Rb2AgInBr4 in P2/m
functional: DFT (LDA)
calculated direct band gap: 2.573 eV